First-principles data

Formula; System; Functional; Remark; Surface stress along the cell's 5.70 Å edge (positive if tensile) [N/m]; Surface stress perpendicular to the cell's 5.70 Å edge (positive if tensile) [N/m]; Magnitude of the shear surface stress along the cell's 5.70 Å edge [N/m]
free-standing (010) nanosheet of β-Ga2O3 (C2/m) containing 10 layers of cations; -2% biaxially strained bare slab, indexed to a 12.2 × 3.0 × 5.8 Å cell; r2SCAN+rVV10; not checked against measurements; 1.26; 3.14; 0.55